According to optB88-vdW//r2SCAN+rVV10, the reaction Hf(NMe2)4 → Hf(NMe2)3* + NMe2* (Hf(NMe2)4 = tetrakis(dimethylamido)hafnium) at a full inhibitor layer of aniline (bound by aniline → C6H6N* + ½ H2; 3.7 per nm²) on bare (110) face of copper (1.08 nm² surface unit cell) (remark: not checked against measurements; an unconfirmed saddle) has a TS energy relative to separated reactants of 1.52 eV and an energy barrier with respect to the adsorbed state of 2.53 eV.
According to r2SCAN+rVV10, the reaction Cl* + Hf(MeCp)2Me(OMe) → Me* + Hf(MeCp)2Cl(OMe) (Hf(MeCp)2Me(OMe) = methoxo(methyl)bis(methylcyclopentadienyl)hafnium) on chlorine-functionalized SiO$_2$(101) in the α-cristobalite phase with 4.9 Cl per nm² (1.63 nm² surface unit cell) (remark: this method missed its lab check on barriers; a higher saddle may lie on the way) has an energy barrier with respect to the adsorbed state of 1.09 eV and a TS energy relative to separated reactants of 0.45 eV.
At the rev-vdW-DF2//r2SCAN+rVV10 level, MoF6 adsorbed on a full inhibitor layer of butylphosphonic acid (bound by BuPO3H2 → PC4H10O3* + ½ H2; 5.4 per nm²), less one molecule per cell, on bare (110) face of tungsten (1.48 nm² surface unit cell) (remark: not checked against measurements; the reference layer relaxed to a lower form) shows a molecular E$_{ads}$, negative for exothermic adsorption of -2.75 eV.
At the r2SCAN+rVV10 level, the reaction Ru(EtCp)2 → C14H17Ru* + H* (by C-H scission; Ru(EtCp)2 = bis(ethylcyclopentadienyl)ruthenium) at a full inhibitor layer of (tert-butyl)(dimethylamino)dimethylsilane (bound by SiMe2(tBu)(NMe2) → SiC8H20N* + ½ H2; 1.9 per nm²) on bare (0001) face of ruthenium (1.57 nm² surface unit cell) (remark: an unconfirmed saddle; the inhibitors move aside, over an unknown barrier) shows a transition-state Bader charge of the reacting C atom of -0.09 e and a transition-state Bader charge of the reacting H atom of -0.06 e.